DFT results

C at the Σ27 (115)[1-10] symmetric tilt grain boundary in fcc Cu, one solute atom per 1.00 nm² by r²SCAN (remark: only its sign was checked against measurements; the fracture surfaces are metastable) -> Rice-Wang change in work of separation per solute atom, solute at its most stable site on either fracture surface (negative if embrittling) -0.53 eV, change in work of separation per unit area (solute at its most stable site on either fracture surface) -0.09 J/m²
Cl at the Σ13 (431)[-111] symmetric tilt grain boundary in bcc Mo, one solute atom per 1.01 nm² by GGA-PBEsol (remark: only its sign in r2SCAN was checked against measurements) -> solute-induced change in the work of separation per solute atom in the Rice-Wang model, solute staying where cleavage leaves it (negative = embrittling) -4.12 eV